Simulation summary

According to r²SCAN+rVV10, GaN (wurtzite), Sc content 33.3% of cation sites ((0001)-oriented film at -1% biaxial strain, single Ga32Sc16N48 special quasirandom structure, lowest unconstrained polarization-switching path found for 48 formula units) (remark: not checked against measurements) has a switching barrier of 90.3 meV per formula unit. According to GGA-PBEsol, Al0.75Sc0.25N (wurtzite), Ga content 8.33% of cation sites (uniform switching path through layered-hexagonal, (0001) film, ε_biax = +3%, one quasirandom Al32Sc12Ga4N48 cell) (remark: not checked against measurements) has a switching barrier of 94.1 meV per formula unit and an energy of the reversed state relative to the start, with the dopants left in place of 3.7 meV per formula unit. According to r²SCAN, wurtzite AlN with Cr on 8.33% of the cation sites (stress-free, one quasi-random Al44Cr4N48 cell, uniform polarization reversal through the layered hexagonal structure) (remark: not checked against measurements; an electronic state is unsure) has a switching barrier of 169.5 meV per formula unit, an energy of the reversed state relative to the start, with the dopants left in place of -0.1 meV per formula unit and a spontaneous polarization (half the charge switched along c) of 130.2 μC/cm². According to DFT-LDA, Ga0.75Sc0.25N (wurtzite), Y content 8.33% of cation sites (unstressed, one Ga32Sc12Y4N48 SQS, +P to −P along the lowest unconstrained path located, 48 f.u. switched) (remark: not checked against measurements) has a switching barrier of 76.7 meV per formula unit. According to DFT-LDA, Al0.75Sc0.25N (wurtzite), Y content 16.7% of cation sites (uniform switching path through layered-hexagonal, (0001) film, ε_biax = 0%, one quasirandom Al28Sc12Y8N48 cell) (remark: not checked against measurements) has a switching barrier of 187.8 meV per formula unit and an energy of the reversed state relative to the start, with the dopants left in place of -1.1 meV per formula unit. At the r²SCAN+rVV10 level, polar orthorhombic (Pca21) Hf0.5Zr0.5O2 with Al on 6.25% of the cation sites and compensating vacancies on 1.56% of the O sites (uniform cation-plane-crossing switching path through Pbcm (oxygen crosses), (111) film, ε_biax = -2%, one quasirandom Hf15Zr15Al2O63 cell) (remark: not checked against measurements; the polar phase is strongly distorted) shows a switching barrier of 131.1 meV per formula unit, an energy of the reversed state relative to the start, with the dopants left in place of 15.4 meV per formula unit, a spontaneous polarization (half the charge switched along c) of 77.8 μC/cm² and a spontaneous polarization (normal to the film) of 46.9 μC/cm². According to DFT-LDA, polar orthorhombic (Pca21) Hf0.5Zr0.5O2 with Sc on 6.25% of the cation sites and compensating vacancies on 1.56% of the O sites (fully relaxed, one Hf15Zr15Sc2O63 SQS, uniform switching through the tetragonal P4_2/nmc structure) (remark: not checked against measurements) has a switching barrier of 41.1 meV per formula unit, an energy of the reversed state relative to the start, with the dopants left in place of 5.6 meV per formula unit and a spontaneous polarization (half the charge switched along c) of 52.6 μC/cm². At the r²SCAN+rVV10 level, GaN (wurtzite), Sc content 50% of cation sites ((0001)-oriented film at -1% biaxial strain, single Ga24Sc24N48 special quasirandom structure, lowest unconstrained polarization-switching path found for 48 formula units) (remark: not checked against measurements) shows a switching barrier of 74.1 meV per formula unit. According to HSE06 on r²SCAN+rVV10 geometries, ZnO (wurtzite), Be content 50% of cation sites (stress-free, single Zn24Be24O48 special quasirandom structure, collective polarization reversal through the hexagonal-BN-like intermediate) (remark: not checked against measurements) has a switching barrier of 208.9 meV per formula unit. According to r²SCAN+rVV10, wurtzite AlN with Zn on 12.5% of the cation sites and Si on 12.5% of the cation sites (stress-free, one quasi-random Al36Zn6Si6N48 cell, uniform polarization reversal through the layered hexagonal structure) (remark: not checked against measurements) has a switching barrier of 288.1 meV per formula unit, an energy of the reversed state relative to the start, with the dopants left in place of -1.5 meV per formula unit and a spontaneous polarization (half the charge switched along c) of 137.3 μC/cm². At the r²SCAN+rVV10 level, Al0.75Sc0.25N (wurtzite), Gd content 12.5% of cation sites (unstressed, one Al30Sc12Gd6N48 SQS, +P to −P along the lowest unconstrained path located, 48 f.u. switched) (remark: not checked against measurements) shows a switching barrier of 49.3 meV per formula unit. At the DFT-LDA level, polar orthorhombic (Pca21) HfO2 with Mg on 3.12% of the cation sites and compensating vacancies on 1.56% of the O sites (Hf31MgO63 SQS (one configuration), (001) film strained biaxially by +1%, collective polarization reversal, o-t-o path) (remark: not checked against measurements; the tetragonal structure is distorted) shows a switching barrier of 64.6 meV per formula unit, an energy of the reversed state relative to the start, with the dopants left in place of 8.2 meV per formula unit and a spontaneous polarization (half the charge switched along c) of 50.1 μC/cm². At the r²SCAN level, polar orthorhombic (Pca21) HfO2 with Mg on 3.12% of the cation sites and compensating vacancies on 1.56% of the O sites (stress-free, one quasi-random Hf31MgO63 cell, lowest unconstrained path found for polarization reversal in 32 formula units) (remark: not checked against measurements) shows a switching barrier of 58.8 meV per formula unit. According to DFT-LDA, tellurium-doped HfO2 in the polar Pca2_1 phase, Te on 6.25% of cation sites (zero stress, single Hf30Te2O64 SQS, homogeneous polarization switching via Pbcm, O ions crossing the cation planes) (remark: not checked against measurements) has a switching barrier of 174.2 meV per formula unit, an energy of the reversed state relative to the start, with the dopants left in place of 0.1 meV per formula unit and a spontaneous polarization (half the charge switched along c) of 70.7 μC/cm². According to HSE06 on r²SCAN+rVV10 geometries, polar o-ZrO2 co-doped on the cation sublattice with In (6.25%) and Nb (6.25%) (stress-free cell, one SQS of composition Zr28In2Nb2O64, uniform +P to -P reversal, polar ↔ spacer layers) (remark: not checked against measurements; may be too low, as this method's own top may lie elsewhere; another path to the same state is lower) has a switching barrier of 32.8 meV per formula unit. At the DFT-LDA level, polar orthorhombic (Pca21) HfO2 with Sc on 18.8% of the cation sites and compensating vacancies on 4.69% of the O sites (stress-free, one quasi-random Hf26Sc6O61 cell, lowest unconstrained path found for polarization reversal in 32 formula units) (remark: not checked against measurements; the polar phase is strongly distorted; a more distorted form of the stress-free polar phase is lower) shows a switching barrier of 52.5 meV per formula unit. According to r²SCAN+rVV10, polar Pca2₁ orthorhombic HfO2 (coherent (nucleation-free) switching through Pbcm, oxygen shifting across the cation planes, (111) film, -3% biaxial strain) (remark: not checked against measurements) has a switching barrier of 137.5 meV per formula unit, a spontaneous polarization (half the charge switched along c) of 65.4 μC/cm² and a spontaneous polarization (normal to the film) of 39.5 μC/cm². According to r²SCAN, titanium-doped Hf0.5Zr0.5O2 in the polar Pca2_1 phase, Ti on 6.25% of cation sites (uniform cation-plane-crossing switching path through Pbcm (oxygen crosses), (001) film, ε_biax = +1%, one quasirandom Hf15Zr15Ti2O64 cell) (remark: not checked against measurements) has a switching barrier of 163.0 meV per formula unit, an energy of the reversed state relative to the start, with the dopants left in place of 0.8 meV per formula unit and a spontaneous polarization (half the charge switched along c) of 74.1 μC/cm². According to HSE06 on r²SCAN+rVV10 geometries, polar o-ZrO2 co-doped with cation-site La (12.5%) and anion-site F (6.25%) (zero stress, single Zr28La4O60F4 SQS, homogeneous polarization switching via Pbcm, O ions crossing the cation planes) (remark: not checked against measurements) has a switching barrier of 157.2 meV per formula unit. At the r²SCAN+rVV10 level, Ge-doped wurtzite GaN with Ge on 12.5% of cation sites and charge-compensating vacancies on 4.17% of cation sites (unstressed, one Ga40Ge6N48 SQS, +P to −P along the lowest unconstrained path located, 48 f.u. switched) (remark: not checked against measurements) shows a switching barrier of 107.9 meV per formula unit. At the r²SCAN level, AlN (wurtzite), Sc content 12.5% of cation sites (stress-free, single Al42Sc6N48 special quasirandom structure, collective polarization reversal through the hexagonal-BN-like intermediate) (remark: not checked against measurements) shows a switching barrier of 173.4 meV per formula unit and an energy of the reversed state relative to the start, with the dopants left in place of 1.2 meV per formula unit. At the r²SCAN level, AlN (wurtzite), Sc content 16.7% of all cation sites, adjacent basal planes filled in turn by Sc (homogeneous ferroelectric switching via the layered hexagonal (h-BN-like) state, Al40Sc8N48 supercell, zero external stress) (remark: not checked against measurements) shows a switching barrier of 168.1 meV per formula unit and an energy of the reversed state relative to the start, with the dopants left in place of -0.1 meV per formula unit. According to r²SCAN+rVV10, polar orthorhombic (Pca21) HfO2 with Lu on 6.25% of the cation sites and compensating vacancies on 1.56% of the O sites (fully relaxed, one Hf30Lu2O63 SQS, uniform switching through the tetragonal P4_2/nmc structure) (remark: not checked against measurements; the tetragonal structure is distorted) has a switching barrier of 65.9 meV per formula unit, an energy of the reversed state relative to the start, with the dopants left in place of 11.5 meV per formula unit and a spontaneous polarization (half the charge switched along c) of 49.7 μC/cm². At the GGA-PBEsol level, wurtzite AlN with Yb on 8.33% of the cation sites (stress-free, one quasi-random Al44Yb4N48 cell, uniform polarization reversal through the layered hexagonal structure) (remark: not checked against measurements) shows a switching barrier of 172.9 meV per formula unit, an energy of the reversed state relative to the start, with the dopants left in place of 0.3 meV per formula unit and a spontaneous polarization (half the charge switched along c) of 126.6 μC/cm². According to HSE06 on r²SCAN+rVV10 geometries, Mg and Ta co-doped wurtzite AlN (16.7% and 8.33% of cation sites, respectively) (uniform switching path through layered-hexagonal, (0001) film, ε_biax = 0%, one quasirandom Al36Mg8Ta4N48 cell) (remark: not checked against measurements) has a switching barrier of 318.0 meV per formula unit. According to r²SCAN, Si-doped wurtzite Al0.75Sc0.25N with Si on 12.5% of cation sites and charge-compensating vacancies on 4.17% of cation sites (stress-free, single Al28Sc12Si6N48 special quasirandom structure, collective polarization reversal through the hexagonal-BN-like intermediate) (remark: not checked against measurements) has a switching barrier of 189.4 meV per formula unit, an energy of the reversed state relative to the start, with the dopants left in place of 23.8 meV per formula unit and a spontaneous polarization (half the charge switched along c) of 115.0 μC/cm². At the HSE06 on r²SCAN+rVV10 geometries level, ZnO (wurtzite), Mg content 41.7% of cation sites (stress-free, single Zn28Mg20O48 special quasirandom structure, collective polarization reversal through the hexagonal-BN-like intermediate) (remark: not checked against measurements) shows a switching barrier of 56.6 meV per formula unit. According to r²SCAN, wurtzite AlN with B on 4.17% of the cation sites ((0001) film at +2% biaxial strain, one quasi-random Al46B2N48 cell, uniform polarization reversal through the layered hexagonal structure) (remark: not checked against measurements) has a switching barrier of 299.5 meV per formula unit and an energy of the reversed state relative to the start, with the dopants left in place of 0.0 meV per formula unit. According to r²SCAN, polar orthorhombic (Pca21) ZrO2 with Be on 6.25% of the cation sites and compensating vacancies on 3.12% of the O sites (stress-free, one quasi-random Zr30Be2O62 cell, lowest unconstrained path found for polarization reversal in 32 formula units) (remark: not checked against measurements) has a switching barrier of 47.4 meV per formula unit. At the GGA-PBEsol level, AlN (wurtzite), Cr content 33.3% of cation sites (unstressed, one Al32Cr16N48 SQS, +P to −P along the lowest unconstrained path located, 48 f.u. switched) (remark: not checked against measurements; a structure has almost no gap, so the k-mesh may be too coarse; the saddle is unconfirmed; an electronic state is unsure) shows a switching barrier of 77.8 meV per formula unit. According to DFT-LDA, Ga0.75Sc0.25N (wurtzite), La content 8.33% of cation sites (stress-free, single Ga32Sc12La4N48 special quasirandom structure, collective polarization reversal through the hexagonal-BN-like intermediate) (remark: not checked against measurements) has a switching barrier of 236.6 meV per formula unit, an energy of the reversed state relative to the start, with the dopants left in place of 12.7 meV per formula unit and a spontaneous polarization (half the charge switched along c) of 114.8 μC/cm². According to DFT-LDA, ZnO (wurtzite), Cd content 4.17% of cation sites (stress-free, single Zn46Cd2O48 special quasirandom structure, collective polarization reversal through the hexagonal-BN-like intermediate) (remark: not checked against measurements) has a switching barrier of 123.3 meV per formula unit, an energy of the reversed state relative to the start, with the dopants left in place of 0.0 meV per formula unit and a spontaneous polarization (half the charge switched along c) of 87.4 μC/cm².